a-InGaZnO (In:Ga:Zn = 1:3:2), Ga atom (bonded to 4 O; 3.03 Å from the defect) at an O vacancy holding one H (charge -1; as H on metal; the missing O was bonded to 2 In and 1 Ga; nearest metals Ga at 1.8 Å, In at 1.8 Å, In at 2.0 Å, Ga at 3.2 Å and Ga at 3.2 Å) by DFT-r2SCAN (remark: not checked against measurements; a learned potential made the glass; it may ionize in a larger cell; metals trap two of the electrons, and in HSE06 such forms are almost never as stable as charge +1; without the cell's charged background, about 0.2 eV higher per unit of positive charge; with the core hole its sign may differ) -> initial-state Ga 1s binding energy relative to the average for gallium in the defect-free film 0.03 eV, Ga 1s binding energy shift without final-state effects, relative to the same atom in the absence of the defect -0.06 eV
reduced-density amorphous InGaZnO4 (ρ = 5.53 g cm⁻³), Ga atom (bonded to 4 O; 2.00 Å from the defect) at an O vacancy (charge +2; the missing O was bonded to 1 In, 1 Ga and 1 Zn; nearest metals Ga at 2.0 Å, Zn at 2.1 Å, In at 2.3 Å, Ga at 2.6 Å and Ga at 3.3 Å) by DFT-r2SCAN (remark: not checked against measurements; a learned potential made the glass; includes a lasting rearrangement of the glass; without the cell's charged background, about 0.2 eV higher per unit of positive charge; with the core hole its sign may differ) -> initial-state Ga 1s binding energy relative to the average for gallium in the defect-free film 0.57 eV, Ga 1s binding energy shift without final-state effects, relative to the same atom in the absence of the defect 0.25 eV
a-GaZnO (Ga:Zn = 1:1), Ga atom (bonded to 5 O; 2.40 Å from the defect) at interstitial H (charge -1; as a hydroxyl; nearest metals Ga at 2.4 Å, Ga at 2.5 Å, Zn at 2.5 Å, Ga at 2.7 Å and Ga at 2.9 Å) by DFT-r2SCAN (remark: not checked against measurements; a learned potential made the glass; metals trap two of the electrons, and in HSE06 such forms are almost never as stable as charge +1; includes a lasting rearrangement of the glass; without the cell's charged background, about 0.2 eV higher per unit of positive charge; with the core hole its sign may differ) -> initial-state Ga 1s binding energy relative to the average for gallium in the defect-free film -0.01 eV, Ga 1s binding energy shift without final-state effects, relative to the same atom in the absence of the defect 0.23 eV
a-InGaZnO (In:Ga:Zn = 2:1:2), Ga atom (bonded to 5 O; 2.96 Å from the defect) at an O vacancy holding one H (charge -1; as H on metal; the missing O was bonded to 2 In and 2 Zn; nearest metals Zn at 2.0 Å, In at 2.1 Å, In at 2.3 Å, Zn at 2.4 Å and Ga at 2.7 Å) by DFT-r2SCAN (remark: not checked against measurements; a learned potential made the glass; it may ionize in a larger cell; metals trap two of the electrons, and in HSE06 such forms are almost never as stable as charge +1; without the cell's charged background, about 0.2 eV higher per unit of positive charge; with the core hole its sign may differ) -> initial-state Ga 1s binding energy relative to the average for gallium in the defect-free film -0.10 eV, Ga 1s binding energy shift without final-state effects, relative to the same atom in the absence of the defect -0.08 eV
a-InGaO (In:Ga = 3:1), Ga atom (bonded to 5 O; 3.58 Å from the defect) at interstitial H (charge +1; as a hydroxyl; nearest metals In at 2.4 Å, Ga at 2.6 Å, In at 2.7 Å, In at 2.9 Å and Ga at 3.2 Å) by DFT-r2SCAN (remark: not checked against measurements; a learned potential made the glass; without the cell's charged background, about 0.2 eV higher per unit of positive charge; with the core hole its sign may differ) -> initial-state Ga 1s binding energy relative to the average for gallium in the defect-free film 0.07 eV, Ga 1s binding energy shift without final-state effects, relative to the same atom in the absence of the defect 0.03 eV
a-InGaZnO (In:Ga:Zn = 1:1:2), Ga atom (with a share of the trapped electrons; neighbours O at 1.91, 1.91 and 2.02 Å; nearest metal In at 2.86 Å; 1.4 Å from the defect) at an O vacancy (charge 0; the missing O was bonded to 1 In, 1 Ga and 1 Zn; nearest metals Ga at 1.4 Å, In at 1.8 Å, Zn at 2.4 Å, Zn at 3.2 Å and Zn at 3.3 Å) by DFT-r2SCAN (remark: not checked against measurements; a learned potential made the glass; with the core hole its sign may differ) -> initial-state Ga 1s binding energy relative to the average for gallium in the defect-free film 0.24 eV, Ga 1s binding energy shift without final-state effects, relative to the same atom in the absence of the defect 0.42 eV
a-InGaZnO (In:Ga:Zn = 2:1:1), Ga atom (bonded to 4 O; 3.59 Å from the defect) at an O vacancy holding two H (charge 0; as two H on metals; the missing O was bonded to 3 In and 1 Zn; nearest metals In at 2.0 Å, In at 2.2 Å, In at 2.3 Å, Zn at 3.1 Å and Ga at 3.6 Å) by DFT-r2SCAN (remark: not checked against measurements; a learned potential made the glass; with the core hole its sign may differ) -> initial-state Ga 1s binding energy relative to the average for gallium in the defect-free film -0.26 eV, Ga 1s binding energy shift without final-state effects, relative to the same atom in the absence of the defect 0.13 eV
a-InGaZnO (In:Ga:Zn = 4:1:1), Ga atom (bonded to 4 O; 2.84 Å from the defect) at interstitial H (charge -1; as a hydroxyl; nearest metals In at 2.6 Å, In at 2.6 Å, Zn at 2.7 Å, In at 2.8 Å and In at 2.8 Å) by DFT-r2SCAN (remark: not checked against measurements; a learned potential made the glass; metals trap two of the electrons, and in HSE06 such forms are almost never as stable as charge +1; without the cell's charged background, about 0.2 eV higher per unit of positive charge; with the core hole its sign may differ) -> initial-state Ga 1s binding energy relative to the average for gallium in the defect-free film -0.36 eV, Ga 1s binding energy shift without final-state effects, relative to the same atom in the absence of the defect -0.05 eV
a-Ga2O3, Ga atom (neighbours O at 1.89, 1.91, 2.03 and 2.06 Å; H at 1.52 Å; nearest metal Ga at 2.84 Å; 1.52 Å from the defect) at an O vacancy holding one H (charge -1; as H on metal; the missing O was bonded to 3 Ga; nearest metals Ga at 1.6 Å, Ga at 1.6 Å, Ga at 2.1 Å, Ga at 3.3 Å and Ga at 3.4 Å) by DFT-r2SCAN (remark: not checked against measurements; a learned potential made the glass; metals trap two of the electrons, and in HSE06 such forms are almost never as stable as charge +1; without the cell's charged background, about 0.2 eV higher per unit of positive charge; with the core hole its sign may differ) -> initial-state Ga 1s binding energy relative to the average for gallium in the defect-free film -0.12 eV, Ga 1s binding energy shift without final-state effects, relative to the same atom in the absence of the defect -0.34 eV
a-InGaZnO (In:Ga:Zn = 5:1:6), Ga atom (bonded to 4 O; 3.36 Å from the defect) at interstitial H (charge +1; as a hydroxyl; nearest metals Zn at 2.6 Å, Ga at 2.7 Å, Zn at 2.8 Å, Zn at 2.8 Å and In at 2.9 Å) by DFT-r2SCAN (remark: not checked against measurements; a learned potential made the glass; without the cell's charged background, about 0.2 eV higher per unit of positive charge; with the core hole its sign may differ) -> initial-state Ga 1s binding energy relative to the average for gallium in the defect-free film 0.27 eV, Ga 1s binding energy shift without final-state effects, relative to the same atom in the absence of the defect 0.27 eV
a-InGaZnO (In:Ga:Zn = 2:3:1), Ga atom (with a share of the trapped electrons; neighbours O at 1.87, 1.88 and 1.99 Å; nearest metal Ga at 2.65 Å; 2.61 Å from the defect) at an O vacancy holding one H (charge -1; as H on metal; the missing O was bonded to 1 In and 2 Ga; nearest metals Ga at 2.0 Å, In at 2.1 Å, Ga at 2.2 Å, Ga at 2.6 Å and Ga at 3.4 Å) by DFT-r2SCAN (remark: not checked against measurements; a learned potential made the glass; it may ionize in a larger cell; metals trap two of the electrons, and in HSE06 such forms are almost never as stable as charge +1; without the cell's charged background, about 0.2 eV higher per unit of positive charge; with the core hole its sign may differ) -> initial-state Ga 1s binding energy relative to the average for gallium in the defect-free film -0.31 eV, Ga 1s binding energy shift without final-state effects, relative to the same atom in the absence of the defect -0.25 eV
amorphous In-Ga-Zn oxide (In:Ga:Zn = 2:2:1), Ga atom (bonded to 5 O; 3.04 Å from the defect) at interstitial H (charge +1; as a hydroxyl; nearest metals Zn at 2.3 Å, Zn at 2.5 Å, In at 2.7 Å, Ga at 2.9 Å and Ga at 3.0 Å) by DFT-r2SCAN (remark: not checked against measurements; a learned potential made the glass; includes a lasting rearrangement of the glass; without the cell's charged background, about 0.2 eV higher per unit of positive charge; with the core hole its sign may differ) -> initial-state Ga 1s binding energy relative to the average for gallium in the defect-free film 0.41 eV, Ga 1s binding energy shift without final-state effects, relative to the same atom in the absence of the defect 0.40 eV
a-InGaZnO (In:Ga:Zn = 10:1:1), Ga atom (bonded to 5 O; 3.44 Å from the defect) at interstitial H (charge +1; as a hydroxyl; nearest metals Zn at 2.2 Å, In at 2.5 Å, In at 2.6 Å, In at 2.7 Å and In at 2.9 Å) by DFT-r2SCAN (remark: not checked against measurements; a learned potential made the glass; without the cell's charged background, about 0.2 eV higher per unit of positive charge; with the core hole its sign may differ) -> initial-state Ga 1s binding energy relative to the average for gallium in the defect-free film -0.28 eV, Ga 1s binding energy shift without final-state effects, relative to the same atom in the absence of the defect 0.06 eV
a-InGaZnO (In:Ga:Zn = 1:1:4), Ga atom (bonded to 4 O; 3.86 Å from the defect) at an O vacancy holding one H (charge -1; as H on metal; the missing O was bonded to 1 In and 3 Zn; nearest metals Zn at 1.6 Å, Zn at 1.8 Å, In at 2.0 Å, Zn at 2.1 Å and Zn at 3.5 Å) by DFT-r2SCAN (remark: not checked against measurements; a learned potential made the glass; it may ionize in a larger cell; metals trap two of the electrons, and in HSE06 such forms are almost never as stable as charge +1; without the cell's charged background, about 0.2 eV higher per unit of positive charge; with the core hole its sign may differ) -> initial-state Ga 1s binding energy relative to the average for gallium in the defect-free film 0.25 eV, Ga 1s binding energy shift without final-state effects, relative to the same atom in the absence of the defect 0.18 eV
amorphous In-Ga-Zn oxide (In:Ga:Zn = 1:4:1), Ga atom (bonded to 4 O; 3.67 Å from the defect) at an O vacancy (charge +2; the missing O was bonded to 1 In and 2 Ga; nearest metals Ga at 1.7 Å, Ga at 2.1 Å, In at 2.8 Å, Zn at 3.0 Å and Ga at 3.4 Å) by DFT-r2SCAN (remark: not checked against measurements; a learned potential made the glass; without the cell's charged background, about 0.2 eV higher per unit of positive charge; with the core hole its sign may differ) -> initial-state Ga 1s binding energy relative to the average for gallium in the defect-free film 0.45 eV, Ga 1s binding energy shift without final-state effects, relative to the same atom in the absence of the defect -0.07 eV
a-InGaO (In:Ga = 1:1), Ga atom (bonded to 4 O; 2.31 Å from the defect) at interstitial H (charge -1; as a hydroxyl; nearest metals Ga at 2.3 Å, In at 2.5 Å, In at 2.8 Å, In at 3.1 Å and In at 3.4 Å) by DFT-r2SCAN (remark: not checked against measurements; a learned potential made the glass; metals trap two of the electrons, and in HSE06 such forms are almost never as stable as charge +1; includes a lasting rearrangement of the glass; without the cell's charged background, about 0.2 eV higher per unit of positive charge; with the core hole its sign may differ) -> initial-state Ga 1s binding energy relative to the average for gallium in the defect-free film 0.16 eV, Ga 1s binding energy shift without final-state effects, relative to the same atom in the absence of the defect 0.32 eV